We ran optB88-vdW on hcp Au in P63/mmc (+1% biaxial strain in the (11-20) plane, other dimensions held) and found that its ΔE vs. the undeformed cell is 2.930 meV per atom and its mean biaxial stress (tension positive) is 2.443 GPa.
When Mn4O3S3 in R32, no. 155 ((0001) biaxial strain, ε∥ = +3%, ε⊥ = 0) is calculated with DFT (PBE) (remark: doubtful), the ΔE vs. the undeformed cell is 13.55 meV per atom.
We ran SevenNet-0 (machine-learned potential) on NbTl3Se4 in I-43m, no. 217 ((110) plane strained biaxially by +1%) and found that its ΔE vs. the undeformed cell is 0.095 meV per atom and its mean biaxial stress (tension positive) is 0.055 GPa.
We ran DFT (PBE) on Ba3SrO2I4 in Cm (-1.2% uniaxial strain along [010]) and found that its ΔE vs. the undeformed cell is 0.697 meV per atom and its uniaxial stress σ (positive in tension) is -0.493 GPa.
When ordered In0.5Ga0.25Al0.25N in Cm, no. 8 ((001) plane strained biaxially by +2%) is calculated with SevenNet-l3i5 (machine-learned potential), the ΔE vs. the undeformed cell is 8.090 meV per atom and the mean biaxial stress (tension positive) is 4.728 GPa.
When rock-salt SrTe in Fm-3m (-1.6% biaxial strain in the (001) plane) is calculated with MACE-MPA-0 (machine-learned potential), the ΔE vs. the undeformed cell is 5.671 meV per atom and the mean biaxial stress (tension positive) is -1.562 GPa.
When Co2AlPb2 in P-3m1 (-1% biaxial strain in the (0001) plane) is calculated with MACE-MPA-0 (machine-learned potential) (remark: doubtful: it relaxed to a cell whose proportions differ from the given one's by over 8%), the ΔE vs. the undeformed cell is 1.840 meV per atom and the mean biaxial stress (tension positive) is -1.425 GPa.
When fluorite-type CoSi2 ((110) biaxial strain, ε∥ = +1.6%, ε⊥ = 0) is calculated with PET-MAD-S 1.6 (machine-learned potential), the ΔE vs. the undeformed cell is 7.043 meV per atom and the mean biaxial stress (tension positive) is 5.479 GPa.
We ran DFT (PBE) on Ge2STe in Pm (+1.6% biaxial strain in the (100) plane) (remark: doubtful) and found that its ΔE vs. the undeformed cell is 1.815 meV per atom.
We ran DFT-LDA on Ge2As2Te5 in P-3m1, no. 164 ((0001) biaxial strain, ε∥ = -3%, ε⊥ = 0) and found that its ΔE vs. the undeformed cell is 21.42 meV per atom and its mean biaxial stress (tension positive) is -4.002 GPa.
When InNi2Sb in Pmn21, no. 31 (-3% strain applied along the [001] axis) is calculated with CHGNet 0.3.0 (machine-learned potential), the ΔE vs. the undeformed cell is 1.173 meV per atom and the uniaxial stress σ (positive in tension) is -0.640 GPa.
When TaCrP8 in C2 (+1% biaxial strain in the (001) plane) is calculated with PET-OMat-S (machine-learned potential), the ΔE vs. the undeformed cell is 3.141 meV per atom and the mean biaxial stress (tension positive) is 3.054 GPa.
We ran Stillinger-Weber (force field) on Cd6S3SeTe2 in P3m1, no. 156 (-0.75% strain applied along the [11-20] axis) and found that its ΔE vs. the undeformed cell is 0.370 meV per atom and its uniaxial stress σ (positive in tension) is -0.537 GPa.
We ran PET-OMat-S (machine-learned potential) on Ba2YTaO6 in Fm-3m (-2% uniaxial strain along [110]) and found that its ΔE vs. the undeformed cell is 3.751 meV per atom and its uniaxial stress σ (positive in tension) is -3.903 GPa.
When ordered Ge1.5Si1.5N4 in P-6, no. 174 ((0001) biaxial strain, ε∥ = -2.25%, ε⊥ = 0) is calculated with PET-OMAD-S (machine-learned potential), the ΔE vs. the undeformed cell is 18.06 meV per atom and the mean biaxial stress (tension positive) is -11.57 GPa.
When ordered Mg0.4Cd0.4Hg0.2Se in P3m1, no. 156 ((11-20) plane strained biaxially by -1.5%) is calculated with MACE-MPA-0 (machine-learned potential), the ΔE vs. the undeformed cell is 2.386 meV per atom and the mean biaxial stress (tension positive) is -0.856 GPa.